DFT results

A Zn atom (bonded to 4 O; 3.07 Å from the defect) at interstitial H (charge -1; as H on metal; nearest metals In at 1.9 Å, In at 2.0 Å, Zn at 3.1 Å, Zn at 3.3 Å and Zn at 3.5 Å) in amorphous In-Ga-Zn oxide (In:Ga:Zn = 2:1:2) was studied in HSE06 on r²SCAN geometries (remark: such values missed their lab check; a learned potential made the glass; usually not the lowest form at this charge; includes a lasting rearrangement of the glass), where its ⁶⁷Zn quadrupole coupling C_Q (eQV_zz/h) equals -24.0 MHz.

Within r²SCAN, a Zn atom (bonded to 4 O at 1.93 to 2.05 Å) in non-crystalline InGaZnO₄ (quenched sample no. 8, free of defects) (remark: such values missed their lab check; a learned potential made the glass) is found to have a ⁶⁷Zn quadrupole coupling C_Q (eQV_zz/h) of -23.1 MHz and a η (EFG) of 0.70.

Within LAK on r²SCAN geometries, a Zn atom (bonded to 4 O; 3.97 Å from the defect) at an O vacancy holding one H (charge +1; as H on metal; the missing O was bonded to 4 Zn; nearest metals Zn at 1.7 Å, Zn at 2.1 Å, Zn at 2.7 Å, Zn at 2.7 Å and Ga at 3.2 Å) in amorphous Ga-Zn oxide (Ga:Zn = 1:5) (remark: such values missed their lab check; a learned potential made the glass) is found to have a ⁶⁷Zn quadrupole coupling C_Q (eQV_zz/h) of -28.2 MHz.

Within HSE06 on r²SCAN geometries, a Zn atom (bonded to 4 O; 2.64 Å from the defect) at an O vacancy (charge 0; the missing O was bonded to 1 In and 2 Ga; nearest metals Ga at 1.6 Å, In at 1.7 Å, Ga at 2.4 Å, Zn at 2.6 Å and In at 3.4 Å) in a-InGaZnO (In:Ga:Zn = 3:1:1) (remark: such values missed their lab check; a learned potential made the glass) is found to have a ⁶⁷Zn quadrupole coupling C_Q (eQV_zz/h) of -15.5 MHz.

A Zn atom (bonded to 4 O; 2.71 Å from the defect) at interstitial H (charge -1; as a hydroxyl; nearest metals Zn at 2.3 Å, Zn at 2.3 Å, Zn at 2.6 Å, Zn at 2.7 Å and Zn at 2.9 Å) in amorphous In-Zn oxide (In:Zn = 1:5) was studied in HSE06 on r²SCAN geometries (remark: such values missed their lab check; a learned potential made the glass; it may ionize in a larger cell; metals trap two of the electrons, and in HSE06 such forms are almost never as stable as charge +1), where its ⁶⁷Zn quadrupole coupling C_Q (eQV_zz/h) equals -18.3 MHz.

Within HSE06 on r²SCAN geometries, a Zn atom (bonded to 3 O and 1 H; to 4 O without the defect; 1.87 Å from the defect) at an O vacancy holding two H (charge +2; as one H on metal and a hydroxyl; the missing O was bonded to 1 Ga and 3 Zn; nearest metals Ga at 1.9 Å, Zn at 1.9 Å, Zn at 2.1 Å, Zn at 2.8 Å and Zn at 3.3 Å) in amorphous Ga-Zn-O with Ga:Zn = 1:2 (remark: such values missed their lab check; a learned potential made the glass) is found to have a ⁶⁷Zn quadrupole coupling C_Q (eQV_zz/h) of 42.1 MHz.

A Zn atom (bonded to 4 O at 1.90 to 2.08 Å) in amorphous In-Zn-O with In:Zn = 1:3 (quenched sample no. 2, free of defects) was studied in HSE06 on r²SCAN geometries (remark: such values missed their lab check; a learned potential made the glass), where its ⁶⁷Zn quadrupole coupling C_Q (eQV_zz/h) equals -29.4 MHz.

Within HSE06 on r²SCAN geometries, a Zn atom (bonded to 4 O; to 5 O without the defect; 2.04 Å from the defect) at an O vacancy (charge 0; the missing O was bonded to 1 Ga and 3 Zn; nearest metals Ga at 1.4 Å, Zn at 1.7 Å, Zn at 2.0 Å, Zn at 2.2 Å and In at 2.9 Å) in a-InGaZnO (In:Ga:Zn = 1:1:2) (remark: such values missed their lab check; a learned potential made the glass) is found to have a ⁶⁷Zn quadrupole coupling C_Q (eQV_zz/h) of -28.7 MHz.

A Zn atom (bonded to 5 O; to 4 O without the defect; 3.79 Å from the defect) at an O vacancy holding one H (charge -1; as H on metal; the missing O was bonded to 1 In and 3 Zn; nearest metals Ga at 1.5 Å, In at 1.8 Å, Zn at 2.5 Å, Zn at 2.6 Å and Zn at 3.3 Å) in amorphous In-Ga-Zn oxide (In:Ga:Zn = 1:1:4) was studied in LAK on r²SCAN geometries (remark: such values missed their lab check; a learned potential made the glass; metals trap two of the electrons, and in HSE06 such forms are almost never as stable as charge +1), where its ⁶⁷Zn quadrupole coupling C_Q (eQV_zz/h) equals 16.3 MHz.

Within LAK on r²SCAN geometries, a Zn atom (bonded to 4 O; 3.79 Å from the defect) at an O vacancy (charge +2; the missing O was bonded to 4 In; nearest metals In at 2.4 Å, In at 2.4 Å, In at 2.5 Å, In at 2.7 Å and Zn at 3.0 Å) in amorphous In-Zn-O with In:Zn = 1:2 (remark: such values missed their lab check; a learned potential made the glass; the structure isn't a minimum in HSE06) is found to have a ⁶⁷Zn quadrupole coupling C_Q (eQV_zz/h) of -17.9 MHz.

A Zn atom (bonded to 5 O; 3.05 Å from the defect) at an O vacancy (charge 0; the missing O was bonded to 2 Ga and 2 Zn; nearest metals Zn at 1.7 Å, Ga at 1.8 Å, Ga at 1.8 Å, Zn at 2.6 Å and Zn at 3.1 Å) in amorphous Ga-Zn-O with Ga:Zn = 1:1 was studied in LAK on r²SCAN geometries (remark: such values missed their lab check; a learned potential made the glass), where its ⁶⁷Zn quadrupole coupling C_Q (eQV_zz/h) equals 16.3 MHz.

Within HSE06 on r²SCAN geometries, a Zn atom (bonded to 4 O; 3.55 Å from the defect) at an O vacancy holding two H (charge +2; as one H on metal and a hydroxyl; the missing O was bonded to 3 In and 1 Zn; nearest metals Zn at 1.9 Å, In at 2.2 Å, In at 2.2 Å, In at 2.7 Å and Zn at 3.3 Å) in amorphous In-Zn-O with In:Zn = 1:1 (remark: such values missed their lab check; a learned potential made the glass; the structure isn't a minimum in HSE06) is found to have a ⁶⁷Zn quadrupole coupling C_Q (eQV_zz/h) of 28.3 MHz.